Computed values

PBEsol predicts that Cd3Zn2Te5 in Cm has a transverse speed of sound in a polycrystal of 1.724 km/s and an elastic Debye temperature of 182.2 K.

r2SCAN predicts that the neutral hafnium vacancy in ScHf2Ir9 in No. 123 (24-atom supercell) has a density of states within about 0.4 eV of the Fermi level of 0.835 states/eV per atom.

SevenNet-0+D3(BJ) (machine-learned potential) gives the neutral nitrogen vacancy (next to 1 Al and 3 In) in ScIn4AlN6 in No. 5 (relative to the pure elements, supercell of 36 atoms) a formation energy of 2.1 eV.

PBEsol+SOC gives a rhodium dopant on an iron site in cubic perovskite SrFeO3 (25% Rh substitution) a density of states within about 0.4 eV of the Fermi level of 0.367 states/eV per atom, a net spin moment of the cell of 11.2 μB, a largest spin moment on one atom of 2.686 μB and a largest orbital moment on one atom, in size of 0.024 μB.

HSE06 predicts that Sc8SnSb5 in No. 82 has a density of states within about 0.4 eV of the Fermi level of 0.823 states/eV per atom.

HISS predicts that the (11-20) surface of SrPtPoO6 in P312 (8.1 Å film) has an ionization energy of 7.2 eV.

vdW-DF-cx predicts that the (010) surface of LiLa2SbO6 in P21/c (8.6 Å film) has an ionization energy of 5.5 eV.

LDA predicts that a chlorine dopant on a tellurium site (site 5 of 7) in Bi2Sb4S2Te7 in No. 156 (1 out of 21) (remark: doubtful: the cells may differ in a second way, such as a distortion that only some of them made, so their differences needn't come from the stated change) has a substitution energy of -0.7 eV.

DSH gives Ce substituting for V in CaV2O5 in Pmmn (1 in 8) (remark: doubtful) a calculated widest gap near the Fermi level of 3.888 eV.

r2SCAN gives a nickel dopant on an iridium site in Sr2IrGe in No. 160 (14.3% Ni substitution) a lattice constant a of 4.273 Å, a lattice constant c of 24.89 Å, a mean distance from the doped site to its 3 nearest neighbours of 2.409 Å and a change in volume per atom of -0.848 %.

PET-OMat-S (machine-learned potential) predicts that Ca8ZnCd3Si4 in No. 221 has a volume of 25 Å³ per atom.

HSE06 predicts that Ti4Co5Cu in No. 123 has a density of states within about 0.2 eV of the Fermi level of 0.548 states/eV per atom.